Simulation summary

crystal & space group & method & calculated energy band gap [eV] \\
\hline
GaTeI & Pnma, no. 62 & HSE06 & 2.33 \\
BeGaAl$_2$GeN$_5$ & C222$_1$, no. 20 & DD-RSH-CAM with spin-orbit coupling & 5.11 \\
PbCd$_3$Si$_2$O$_9$ & P2$_1$/c, no. 14 & HSE06 & 2.17 \\
Li$_8$Ag$_{31}$AuF$_{40}$ & P1, no. 1 & HSE06 & 1.57 \\